[r²SCAN+SOC] GaSiTi6 in P-6m2: mean density of states in a window of roughly ±0.2 eV centred on EF = 0.628 states/eV per atom
[BEEF-vdW] hcp Ti: mean density of states in a window of roughly ±0.2 eV centred on EF = 1.161 states/eV per atom, average electron speed at the Fermi level = 2.637 10⁵ m/s
[hybrid DFT (HSE06)] FeMnRu4Zr2 in I4/mmm: mean density of states in a window of roughly ±0.2 eV centred on EF = 0.405 states/eV per atom, spin polarization near EF = 50.75 %, largest on-site spin moment = 4.104 Bohr magnetons
[HLE17] C3Ge2PbSi4 in Cm: mean density of states in a window of roughly ±0.2 eV centred on EF = 0.048 states/eV per atom